DFT results

When Bi substituting for In in cubic indium oxide (Wyckoff position 24d, coordinated by 6 O at an average distance of 2.19 Å) is calculated with hybrid DFT (HSE06) (remark: a charge may not be stable), the ZPL for capture of a valence-band hole (initial charge state +1) is 1.66 eV, the relaxation energy for hole capture in charge state +1 is 0.97 eV, the mean phonon energy ħω for hole capture at q = +1 is 61 meV, the lower-bound estimate of the Huang–Rhys parameter S for hole trapping in charge state +1 is 15.8, the classical hole capture barrier from the configuration coordinate diagram (initial charge +1) is 0.12 eV and the Eem (radiative h⁺ capture, initial charge +1) is 0.69 eV.
We ran DD-RSH-CAM on Ca substituting for Si in disilicon dinitride oxide (Si2ON2) in Cmc2_1, #36 and found that its ZPL of the conduction-band-to-defect transition (initial charge state -1) is 4.70 eV, its structural relaxation energy after a defect of charge -1 captures an electron is 1.40 eV, its average vibrational quantum for electron capture by a centre of charge -1 is 89 meV, its classical NMP barrier (e⁻ capture, initial charge state -1) is 1.94 eV, its Eem (radiative e⁻ capture, initial charge -1) is 3.30 eV and its emission linewidth at room temperature for electron capture by the -1 charge state is 0.86 eV.
When Sb on S's site in zinc-blende CdS in F-43m is calculated with hybrid DFT (HSE06) (remark: not checked against measurements), the ZPL of the conduction-band-to-defect transition (initial charge state 0) is 0.83 eV, the structural relaxation energy after a defect of charge 0 captures an electron is 0.44 eV, the average vibrational quantum for electron capture by a centre of charge 0 is 23 meV, the S (Huang–Rhys, lower bound) for e⁻ capture at q = 0 is 18.9, the classical NMP barrier (e⁻ capture, initial charge state 0) is 0.09 eV and the Eem (radiative e⁻ capture, initial charge 0) is 0.39 eV.
When Sn substituting for W in tungstenite (tungsten disulfide) in P6_3/mmc, #194 is calculated with hybrid DFT (HSE06), the ZPL for capture of a valence-band hole (initial charge state -2) is 1.07 eV, the relaxation energy for hole capture in charge state -2 is 0.05 eV, the Eem (radiative h⁺ capture, initial charge -2) is 1.02 eV and the 300 K emission peak width (FWHM) for capture of a VBM hole by the -2 charge state is 0.12 eV.